Q: What does HSE06 hybrid DFT give for interstitial P in HfZrO4 [P21] (an ordered alloy, with the pure elements as reservoirs) (remark: a lower state may be missing; not checked against measurements)?
A: The defect formation energy with E_F halfway between the VBM and CBM is 3.93 eV, the thermodynamically stable charge state at E_F = E_VBM + E_g/2 is 3 e, the E_form at the VBM (q = +3) is -4.69 eV, the E_form at the VBM (q = +1) is 2.19 eV and the E_form at the VBM (q = -1) is 9.83 eV.

Q: What does HSE06 hybrid DFT give for substitutional Al on the Ge site in zinc-blende GeSi (Δμ_i = 0 for all elements, relative to the elemental phases) (remark: not checked against measurements)?
A: The defect formation energy with E_F halfway between the VBM and CBM is 0.49 eV, the thermodynamically stable charge state at E_F = E_VBM + E_g/2 is -1 e, the E_form at the VBM (q = 0) is 0.92 eV and the E_form at the VBM (q = -1) is 1.04 eV.

Task: estimate the r2SCAN with HSE06 band edges result for a Ni interstitial defect in monoclinic ZrO2 (Δμ_i = 0 for all elements, relative to the elemental phases) (remark: a lower state may be missing; not checked against measurements).
Answer: defect formation energy with E_F halfway between the VBM and CBM 1.37 eV and thermodynamically stable charge state at E_F = E_VBM + E_g/2 2 e

Q: What does r2SCAN+rVV10 with HSE06 band edges give for a Pd interstitial defect in 2H-WSe2 (Δμ_i = 0 for all elements, relative to the elemental phases) (remark: a lower state may be missing; not checked against measurements)?
A: The defect formation energy with E_F halfway between the VBM and CBM is 1.61 eV and the thermodynamically stable charge state at E_F = E_VBM + E_g/2 is 0.00 e.

Task: estimate the r2SCAN+rVV10 with HSE06 band edges result for substitutional Nb on the Mo site in 2H-MoTe2 [P6_3/mmc, hexagonal] (Δμ_i = 0 for all elements, relative to the elemental phases) (remark: not checked against measurements).
Answer: defect formation energy with E_F halfway between the VBM and CBM -0.86 eV and thermodynamically stable charge state at E_F = E_VBM + E_g/2 -1 e

Q: What does rev-vdW-DF2 with HSE06 band edges give for an As interstitial defect in Si2ON2 [Cmc2_1, orthorhombic] (Δμ_i = 0 for all elements, relative to the elemental phases) (remark: a lower state may be missing; not checked against measurements)?
A: The defect formation energy with E_F halfway between the VBM and CBM is 4.96 eV and the thermodynamically stable charge state at E_F = E_VBM + E_g/2 is 1 e.

Task: estimate the r2SCAN+rVV10 with HSE06 band edges result for interstitial W in wurtzite CdSe [P63mc] (with the pure elements as reservoirs) (remark: a lower state may be missing; an unsure finite-size correction; not checked against measurements).
Answer: defect formation energy with E_F halfway between the VBM and CBM 4.02 eV and thermodynamically stable charge state at E_F = E_VBM + E_g/2 3 e

Q: What does rev-vdW-DF2 with HSE06 band edges give for substitutional Ge on the In site in cubic In2O3 (Wyckoff 8a site with 6 O neighbours, mean distance 2.18 Å, chemical potentials set to the elemental phases) (remark: not checked against measurements)?
A: The defect formation energy with E_F halfway between the VBM and CBM is -1.12 eV and the thermodynamically stable charge state at E_F = E_VBM + E_g/2 is 1 e.

Q: What does r2SCAN with HSE06 band edges give for substitutional Ir on the Ga site in cubic GaAs (Δμ_i = 0 for all elements, relative to the elemental phases) (remark: not checked against measurements)?
A: The defect formation energy with E_F halfway between the VBM and CBM is 2.34 eV and the thermodynamically stable charge state at E_F = E_VBM + E_g/2 is 0.00 e.

Task: estimate the HSE06 hybrid DFT result for La on In's site in wurtzite InN [P63mc] (with the pure elements as reservoirs) (remark: an unsure finite-size correction; a hybrid suits this metal reservoir poorly; not checked against measurements).
Answer: defect formation energy with E_F halfway between the VBM and CBM -2.45 eV, thermodynamically stable charge state at E_F = E_VBM + E_g/2 0.00 e and E_form at the VBM (q = 0) -2.45 eV

Task: estimate the r2SCAN with HSE06 band edges result for substitutional Mn on the Ga site in GaInZnO4 [R3m, rhombohedral] (Δμ_i = 0 for all elements, relative to the elemental phases) (remark: not checked against measurements).
Answer: defect formation energy with E_F halfway between the VBM and CBM -0.12 eV and thermodynamically stable charge state at E_F = E_VBM + E_g/2 0.00 e

Q: What does HSE06 hybrid DFT give for substitutional C on the Sb site in orthorhombic Sb2Se3 [Pnma, orthorhombic] (4c Wyckoff site, 5 Se neighbors at an average of 2.84 Å, chemical potentials referenced to the elemental phases (Δμ_i = 0)) (remark: not checked against measurements)?
A: The defect formation energy with E_F halfway between the VBM and CBM is 3.61 eV, the thermodynamically stable charge state at E_F = E_VBM + E_g/2 is 1 e, the E_form at the VBM (q = +1) is 2.88 eV, the E_form at the VBM (q = 0) is 3.87 eV and the E_form at the VBM (q = -1) is 5.16 eV.

Q: What does r2SCAN with HSE06 band edges give for a Ti interstitial defect in CaF2 [Fm-3m, cubic] (Δμ_i = 0 for all elements, relative to the elemental phases) (remark: a lower state may be missing; an unsure finite-size correction; not checked against measurements)?
A: The defect formation energy with E_F halfway between the VBM and CBM is -0.20 eV and the thermodynamically stable charge state at E_F = E_VBM + E_g/2 is 2 e.

Q: What does rev-vdW-DF2 with HSE06 band edges give for substitutional Co on the In site in Al7InN8 [Cm, monoclinic] (atomically ordered alloy, each species in equilibrium with its pure elemental phase) (remark: not checked against measurements)?
A: The defect formation energy with E_F halfway between the VBM and CBM is 1.15 eV and the thermodynamically stable charge state at E_F = E_VBM + E_g/2 is 0.00 e.

Task: estimate the rev-vdW-DF2 with HSE06 band edges result for Fe on Al's site in zinc-blende AlAs [F-43m] (with the pure elements as reservoirs) (remark: not checked against measurements).
Answer: defect formation energy with E_F halfway between the VBM and CBM 2.30 eV and thermodynamically stable charge state at E_F = E_VBM + E_g/2 0.00 e

Q: What does r2SCAN with HSE06 band edges give for Ta on Al's site in CuAu-ordered GaAlAs2 [P-4m2] (an ordered alloy, with the pure elements as reservoirs) (remark: not checked against measurements)?
A: The defect formation energy with E_F halfway between the VBM and CBM is 2.66 eV and the thermodynamically stable charge state at E_F = E_VBM + E_g/2 is 0.00 e.